DFT results

We ran r²SCAN+rVV10 on RuRb2Cl2F4 in C2/m, monoclinic and found that its F 2p electron count per atom (filled states) is 5.6 and its occupied F 2p band centre relative to the VBM is -4.66 eV.

When GaIr2CaAs in P4/nmm, tetragonal is calculated with r2SCAN, the Ir 5d electron count per atom (filled states) is 8.1, the occupied Ir 5d band centre relative to EF is -3.11 eV, the Ga 4s electron count per atom (filled states) is 1.2, the occupied Ga 4s band centre relative to EF is -7.07 eV, the Ga 4p electron count per atom (filled states) is 2.2 and the occupied Ga 4p band centre relative to EF is -3.89 eV.

When In2MnBiS6 in P-1, triclinic is calculated with r2SCAN, the Bi 6s electron count per atom (filled states) is 2.0, the occupied Bi 6s band centre relative to the VBM is -9.84 eV, the Bi 6p electron count per atom (filled states) is 2.1, the Mn 3d electron count per atom (filled states) is 5.2, the occupied Mn 3d band centre relative to the VBM is -3.12 eV and the In 5s electron count per atom (filled states) is 0.9.

When ordered Hf0.375Zr0.5Ti0.125 in Pmm2, orthorhombic is calculated with r2SCAN, the Hf 5d electron count per atom (filled states) is 3.2, the occupied Hf 5d band centre relative to EF is -1.53 eV, the Zr 4d electron count per atom (filled states) is 3.0, the occupied Zr 4d band centre relative to EF is -1.52 eV, the Ti 3d electron count per atom (filled states) is 2.9 and the occupied Ti 3d band centre relative to EF is -1.18 eV.

We ran r2SCAN on CoFeHfSi2 in I-4m2, tetragonal and found that its Hf 5d electron count per atom (filled states) is 3.1, its occupied Hf 5d band centre relative to EF is -3.05 eV, its Fe 3d electron count per atom (filled states) is 7.1, its occupied Fe 3d band centre relative to EF is -1.82 eV, its Co 3d electron count per atom (filled states) is 8.0 and its occupied Co 3d band centre relative to EF is -2.18 eV.

We ran r2SCAN on Ca2InTaO6 in P21/c and found that its In 5s electron count per atom (filled states) is 0.6, its occupied In 5s band centre relative to the VBM is -5.09 eV, its In 5p electron count per atom (filled states) is 0.7, its occupied In 5p band centre relative to the VBM is -3.07 eV, its Ta 5d electron count per atom (filled states) is 2.4 and its occupied Ta 5d band centre relative to the VBM is -3.14 eV.

When GaBiY2S6 in P2_1/m, monoclinic is calculated with r²SCAN+rVV10, the Y 4d electron count per atom (filled states) is 1.7, the Bi 6s electron count per atom (filled states) is 1.9, the occupied Bi 6s band centre relative to the VBM is -9.84 eV, the Bi 6p electron count per atom (filled states) is 2.1, the Ga 4s electron count per atom (filled states) is 0.9 and the occupied Ga 4s band centre relative to the VBM is -7.23 eV.

We ran r²SCAN+U on Sr6Co4O13 in C2/m and found that its Co 3d electron count per atom (filled states) is 6.8, its occupied Co 3d band centre relative to the VBM is -4.58 eV, its O 2p electron count per atom (filled states) is 5.2 and its occupied O 2p band centre relative to the VBM is -2.15 eV.